Simulation summary

gaseous BOI, name: iodooxoboron; binary-encounter-Bethe (BEB) theory on G0W0 levels//ωB97X-D3(BJ) (remark: this method missed its lab check); peak total electron-impact ionisation cross-section 7.63 Å²
gaseous Fe(PF3), name: (trifluorophosphine)iron; binary-encounter-Bethe (BEB) theory on G0W0 levels//ωB97X-D3(BJ) (remark: not checked against measurements; a ground state's spin is unsure); peak total electron-impact ionisation cross-section 10.8 Å²; E(σ_max) for electron-impact ionization 98 eV
gaseous Zr(NMe2)3(SMe), name: tris(dimethylamido)(methanethiolato)zirconium; binary-encounter-Bethe (BEB) theory on G0W0 levels//ωB97X-D3(BJ) (remark: not checked against measurements); peak total electron-impact ionisation cross-section 39.4 Å²; E(σ_max) for electron-impact ionization 70 eV
gaseous SbHF, name: fluorohydridoantimony; binary-encounter-Bethe (BEB) theory on Hartree-Fock orbitals with an ωB97M-V threshold (remark: this method missed its lab check); peak total electron-impact ionisation cross-section 5.52 Å²
gaseous RuH2F2, name: difluorodihydridoruthenium; binary-encounter-Bethe (BEB) theory on G0W0 levels//ωB97X-D3(BJ) (remark: not checked against measurements); peak total electron-impact ionisation cross-section 8.51 Å²; E(σ_max) for electron-impact ionization 96 eV
gaseous Zn(OtBu)2, name: bis(tert-butoxo)zinc; binary-encounter-Bethe (BEB) theory on G0W0 levels//ωB97X-D3(BJ) (remark: this method missed its lab check); peak total electron-impact ionisation cross-section 29.0 Å²
gaseous HfCl3, name: hafnium trichloride; binary-encounter-Bethe (BEB) theory on G0W0 levels//ωB97X-D3(BJ) (remark: not checked against measurements); peak total electron-impact ionisation cross-section 14.5 Å²; E(σ_max) for electron-impact ionization 67 eV
gaseous TaF5(NHMe2), name: (dimethylamine)pentafluorotantalum; binary-encounter-Bethe (BEB) theory on G0W0 levels//ωB97X-D3(BJ) (remark: not checked against measurements); peak total electron-impact ionisation cross-section 17.4 Å²; E(σ_max) for electron-impact ionization 100 eV
gaseous GeMe2Et, name: ethyldimethylgermanium; binary-encounter-Bethe (BEB) theory on Hartree-Fock orbitals with an ωB97M-V threshold (remark: this method missed its lab check); peak total electron-impact ionisation cross-section 15.3 Å²
gaseous Mo(NH2), name: amidomolybdenum; binary-encounter-Bethe (BEB) theory on G0W0 levels//ωB97X-D3(BJ) (remark: not checked against measurements; a structure keeps a stray imaginary mode); peak total electron-impact ionisation cross-section 10.4 Å²; E(σ_max) for electron-impact ionization 63 eV
gaseous SiMe3(tBu), name: (tert-butyl)trimethylsilane; binary-encounter-Bethe (BEB) theory on Hartree-Fock orbitals with an ωB97M-V threshold (remark: this method missed its lab check); peak total electron-impact ionisation cross-section 22.6 Å²
gaseous SnCl2(OMe), name: dichloro(methoxo)tin; binary-encounter-Bethe (BEB) theory on G0W0 levels//ωB97X-D3(BJ) (remark: this method missed its lab check); peak total electron-impact ionisation cross-section 15.4 Å²